Calculated properties

Zr3GaC (space group Pm-3m)
functional: HSE06
mean density of states in a window of roughly ±0.2 eV centred on E_F: 0.358 states/eV per atom
Hill shear modulus: 86.35 GPa
Hill-averaged Young's modulus: 216.8 GPa
elastic constant C11: 308.1 GPa
elastic constant C12: 67.78 GPa
elastic constant C44: 69.06 GPa

BaCu2 (space group Fd-3m), fixed BaPd2 cell
functional: LDA
mean density of states in a window of roughly ±0.2 eV centred on E_F: 0.342 states/eV per atom

LuAg2In (space group Fm-3m), fixed ScAg2In cell
functional: r2SCAN
mean density of states in a window of roughly ±0.2 eV centred on E_F: 0.305 states/eV per atom
average Fermi velocity: 8.034 10⁵ m/s
directionally averaged bare plasma frequency: 5.226 eV
orientationally averaged ρλ figure of merit: 15.07 10⁻¹⁶ Ω m²

Au2HgSnTeSe3 (space group Cm)
functional: PBEsol
mean density of states in a window of roughly ±0.2 eV centred on E_F: 0.119 states/eV per atom

IrNiCuAl (space group F-43m)
functional: HSEsol
mean density of states in a window of roughly ±0.2 eV centred on E_F: 0.312 states/eV per atom
average Fermi velocity: 6.434 10⁵ m/s

NiAl2 (space group P-62m), fixed IrAl2 cell
functional: LAK
mean density of states in a window of roughly ±0.2 eV centred on E_F: 0.380 states/eV per atom

Fe2GaGe (space group Fm-3m)
functional: PBEsol
mean density of states in a window of roughly ±0.2 eV centred on E_F: 0.942 states/eV per atom
average Fermi velocity: 2.826 10⁵ m/s
Hill shear modulus: 88.04 GPa
Hill-averaged Young's modulus: 231.6 GPa
elastic constant C11: 322.3 GPa
elastic constant C12: 152.3 GPa

LaHf2CoIr (space group Cmcm)
functional: r2SCAN+rVV10
mean density of states in a window of roughly ±0.2 eV centred on E_F: 0.780 states/eV per atom

Hf2V3Pt (space group R-3m)
functional: r2SCAN
mean density of states in a window of roughly ±0.2 eV centred on E_F: 0.779 states/eV per atom
directionally averaged bare plasma frequency: 3.212 eV
ħω_p,ab: 3.485 eV
unscreened plasma frequency along c: 2.582 eV
orientationally averaged ρλ figure of merit: 13.96 10⁻¹⁶ Ω m²
resistivity–mean free path product in the basal plane: 12.21 10⁻¹⁶ Ω m²

TiMoSi4 (space group C2/m)
functional: vdW-DF-C09
mean density of states in a window of roughly ±0.2 eV centred on E_F: 0.329 states/eV per atom

SrAuGaN (space group P4/nmm)
functional: PBEsol
remark: doubtful
mean density of states in a window of roughly ±0.2 eV centred on E_F: 0.249 states/eV per atom

MgHfPd2 (space group Fm-3m)
functional: SOGGA
mean density of states in a window of roughly ±0.2 eV centred on E_F: 0.567 states/eV per atom
average Fermi velocity: 6.093 10⁵ m/s

BaLaTe2 (space group R-3m), (0001) biaxial strain, ε = -1%
functional: r2SCAN
mean density of states in a window of roughly ±0.2 eV centred on E_F: 0.505 states/eV per atom
average Fermi velocity: 5.251 10⁵ m/s
strain energy E_s: 1.321 meV per atom
direction-averaged in-plane stress σ_ip (positive for tension): -0.574 GPa

YAlSi (space group I4_1md)
functional: r2SCAN+SOC
mean density of states in a window of roughly ±0.2 eV centred on E_F: 0.114 states/eV per atom

Pd4Se (space group P-42_1c), (001) biaxial strain, ε = -3%
functional: HSE06
mean density of states in a window of roughly ±0.2 eV centred on E_F: 0.339 states/eV per atom
strain energy E_s: 13.88 meV per atom
direction-averaged in-plane stress σ_ip (positive for tension): -4.412 GPa

CoPdGe4 (space group R-3m)
functional: vdW-DF-cx
mean density of states in a window of roughly ±0.2 eV centred on E_F: 0.370 states/eV per atom